Calculated properties

At the r2SCAN+rVV10 level, a freestanding HfO2 membrane with (100) faces and 6 cation layers, derived from the monoclinic P21/c polymorph (1 O replaced by NH on each surface per 27 Å² cell) (remark: not checked against measurements; sensitive to the arrangement of H; the k-mesh can miss a band edge) shows an ionization energy averaged over both surfaces of 6.17 eV, a mean electron affinity of the two faces of 1.92 eV and a calculated energy band gap (counting any surface states) of 4.25 eV. At the r2SCAN+rVV10 level, a free-standing (111) film of 5 cation layers cut from polar orthorhombic (Pca21) ZrO2 (polar axis c, with 1 H2O taken up on each face and 1 × (H⁺ taken off on the positive face and H⁺ added on the negative face) per 46 Å² cell) (remark: not checked against measurements; sensitive to the arrangement of H; the k-mesh can miss a band edge) shows an ionization potential of the positively poled surface of 6.52 eV, an IP (P⁻ surface) of 6.50 eV, an electron affinity (positive polarization face) of 2.43 eV, a P− surface electron affinity of 2.41 eV and a calculated energy band gap (counting any surface states) of 4.09 eV. According to HSE06 on r2SCAN+rVV10 geometries, a freestanding Hf0.5Zr0.5O2 membrane with (-101) faces and 8 cation layers, derived from the monoclinic P21/c polymorph (alternating planes of hafnium and zirconium, subjected to a biaxial strain of +3%, pristine surfaces) (remark: not checked against measurements; the k-mesh can miss a band edge) has an ionization energy averaged over both surfaces of 7.21 eV, a mean electron affinity of the two faces of 1.60 eV and a calculated energy band gap (counting any surface states) of 5.61 eV.